First-principles data

Q: What does PBE give for YPb3 in Pm-3m (at 10 GPa) (remark: without LO-TO splitting)?
A: The highest optical phonon frequency at Γ is 152 cm⁻¹.

Q: What does PBEsol give for Sc3C2Br in P-3m1 (in the unit cell of Sc3C2Cl) (remark: without LO-TO splitting)?
A: The highest optical phonon frequency at Γ is 624 cm⁻¹.

Q: What does PET-OMat-S (machine-learned potential) give for TaVO4 in P21/c (remark: without LO-TO splitting)?
A: The highest optical phonon frequency at Γ is 840 cm⁻¹.

Task: estimate the PET-MAD-S 1.6 (machine-learned potential) result for Rb2Mg2SbBi in P4mm (+2% strain along [001], no Poisson relaxation) (remark: without LO-TO splitting).
Answer: highest optical phonon frequency at Γ 249 cm⁻¹